When AlRhF6 in R-3 is calculated with LDA (remark: doubtful: it includes the strain energy of another functional's geometry), the formation energy is -2.7 eV per atom.
When Li₂RaGeSe₄ in I-42m (biaxial ε_∥ = +0.8%, (001) plane) is calculated with HSE06, the ε_zz (z normal to the (001) plane) is -0.836 %.
When Pb₆CdSe₇ in I4/mmm is calculated with PBE0+SOC, the calculated band-gap energy is 1.0 eV.
We ran PBEsol on Ga₃AlN₂As₂ in Cm and found that its lowest Γ-point phonon frequency excluding acoustic modes (imaginary reported as negative) is 56.59 cm^-1.
We ran HSE06 on Zn₅Ge in C2/m (constrained to the Pd₅Ge lattice) and found that its N(E) within ~0.2 eV of E_F is 0.277 states/eV per atom.
We ran r²SCAN on Ba2CaZn3O3S3 in R3 and found that its volume per atom is 20 Å³ per atom.
We ran LDA on V₃N in P6₃22 (constrained to the W₃N lattice) and found that its calculated band-gap energy is 0.0 eV. In the lab, unstrained V3N (phase not stated) shows a band gap of 0 eV (metallic, no gap).
We ran HISS on AgMg₂InO₄ in I-42m and found that its electron band mass is 0.34 m_0.
We ran r²SCAN on Ru₅Ge in P-3m1 (remark: without LO-TO splitting) and found that its top zone-centre optical mode is 237 cm^-1.
When MoMn₃Ge₂C₂ in P3m1 is calculated with PBEsol, the bulk modulus B is 205 GPa.
We ran LDA on RhCu2In in P4/mmm (+2.4% uniaxial strain along [001]) and found that its N(E) within ~0.2 eV of E_F is 0.221 states/eV per atom, its mean Fermi velocity ⟨v_F⟩ is 7.102 10⁵ m/s, its ΔE vs. the undeformed cell is 3.261 meV atom⁻¹ and its axial stress under uniaxial loading (tensile positive) is 3.510 GPa.
We ran SevenNet-0+D3(BJ) (machine-learned potential) on In₂Ga₂S₃Te in Cm and found that its Hill shear modulus is 13.61 GPa, its Young's modulus E in the Hill approximation is 35.54 GPa, its max. Γ phonon freq. (computed cell) is 302.2 cm^-1 and its Poisson's ratio (Voigt–Reuss–Hill average) is 0.306.
When Hf2GaSb3 in P-4m2 (at 6 GPa) is calculated with r²SCAN, the lowest Γ-point phonon frequency excluding acoustic modes (imaginary reported as negative) is 83.51 cm^-1.
When ScAlCO in R-3m is calculated with HSE06, the calculated minimum direct band gap is 2.444 eV.
When GeScSbSe in P3m1 is calculated with rVV10, the calculated minimum direct band gap is 0.723 eV.
When CdZn7Se2Te6 in Pmm2 (-1.6% biaxial strain in the (010) plane) is calculated with PBEsol, the volume per atom is 27 Å³ per atom.